First-principles data

Calculations on tetragonal CaRuRhAs2 [I-4m2] with r2SCAN yield a ρ0λ along c of 16.09 10⁻¹⁶ Ω m².
Calculations on tetragonal HfCuGe [P4/nmm] with r2SCAN yield a ρ0λ along c of 13.58 10⁻¹⁶ Ω m².
Calculations on tetragonal RuNiCuAl3 [P4mm] with r2SCAN+rVV10 yield a ρ0λ along c of 14.03 10⁻¹⁶ Ω m².
Calculations on trigonal SrLuZn2Si2 [P-3m1] (using the SrLaZn2Si2 cell parameters) with PBEsol yield a ρ0λ along c of 63.93 10⁻¹⁶ Ω m².
With r2SCAN, we obtain for tetragonal La3AuZn2 [P4/mmm] a ρ0λ along c of 22.42 10⁻¹⁶ Ω m².
Calculations on hexagonal Ba2Ag2SnAs [P-6m2] with r2SCAN yield a ρ0λ along c of 366.2 10⁻¹⁶ Ω m².
Calculations on RuCuAl4 [R-3m] with r2SCAN yield a ρ0λ along c of 24.16 10⁻¹⁶ Ω m².
Calculations on tetragonal LaSc2Si3 [P4/mmm] with r2SCAN yield a ρ0λ along c of 10.88 10⁻¹⁶ Ω m².